Calculations on the single-layer h-BN/TaN(100) interface with r2SCAN+rVV10 with HSE06 band edges yield an electron barrier of 1.337 eV and a hole barrier of 4.284 eV.

Calculations on the Ti3Ir/CdSe(10-10) interface with r2SCAN with HSE06 band edges (remark: this method failed its lab check) yield an electron barrier of -0.21 eV and a hole barrier of 1.62 eV.

With r2SCAN with HSE06 band edges, we obtain for the Au/α-Ga2O3(0001) interface (remark: this method failed its lab check) an electron barrier of 2.82 eV and a hole barrier of 1.81 eV. Measurements on Au on Ga2O3 (β) find a Schottky barrier for electrons of 1.38 eV (I-V).

With r2SCAN+rVV10 with HSE06 band edges, we obtain for a film of Ru7B3(0001) [P6_3mc] on BN(0001) [P6_3/mmc] (remark: this method failed a lab check: a barrier's change between two metals on one substrate) an electron barrier of 2.51 eV and a hole barrier of 3.01 eV.

With r2SCAN with HSE06 band edges, we obtain for Ti2AlC on α-Ga2O3(0001) (remark: this method failed its lab check) an electron barrier of -0.07 eV and a hole barrier of 4.70 eV.

With DFT-HSE06, we obtain for In in place of Si at the interface of TiSi(111) on Si(001) (1.12×10¹⁴ per cm²) (remark: a nearly equal site gives another shift; an idealized interface; the same calculation in r2SCAN failed its lab check) an electron barrier of 0.70 eV and a hole barrier of 0.45 eV.

With r2SCAN with HSE06 band edges, we obtain for Zr3In on GaN(000-1) (remark: this method failed its lab check) an electron barrier of 0.10 eV and a hole barrier of 3.05 eV.

With r2SCAN with HSE06 band edges, we obtain for the ScSi/InAs(100) interface (remark: this method failed a lab check: a barrier's change between two contacts on one III–V crystal; this method failed a lab check: a barrier's change between two nitrides or other such compounds on Si or Ge) an electron barrier of -0.46 eV and a hole barrier of 0.71 eV.

With r2SCAN with HSE06 band edges, we obtain for the ScP/AlGaN2(000-1) interface (remark: this method failed its lab check) an electron barrier of 0.60 eV and a hole barrier of 3.58 eV.

Calculations on an a-Al0.5B0.5O0.6N0.6 gate dielectric on Si with r2SCAN with hybrid band edges (remark: a learned potential made the glass; this method failed its lab check) yield an electron barrier of 1.905 eV and a hole barrier of 2.786 eV.

With r2SCAN with HSE06 band edges, we obtain for the Ti5Ge3/SiGe(100) interface an electron barrier of 0.57 eV and a hole barrier of 0.47 eV.

With r2SCAN with HSE06 band edges, we obtain for the RhSi/Si(111) interface, with Ir segregation (remark: this method failed its lab check) an electron barrier of 0.59 eV and a hole barrier of 0.53 eV.

Calculations on a film of CoSi2(111) [Fm-3m] on YOF(0001) [R-3m] with r2SCAN+rVV10 with HSE06 band edges (remark: this method failed a lab check: a barrier's change between two metals on one substrate) yield an electron barrier of 2.67 eV and a hole barrier of 3.99 eV.

With r2SCAN with HSE06 band edges, we obtain for the PdIn/SiGe(100) interface (remark: this method failed its lab check) an electron barrier of 0.77 eV and a hole barrier of 0.26 eV.

Calculations on Sb(0001)/BAs(110) with r2SCAN+rVV10 with HSE06 band edges yield an electron barrier of 1.33 eV.

With r2SCAN+rVV10 with HSE06 band edges, we obtain for the single-layer PtSe2/Sn(101) interface (remark: this method failed a lab check: a barrier's change between two contacts, against spectra) an electron barrier of 0.756 eV and a hole barrier of 0.986 eV.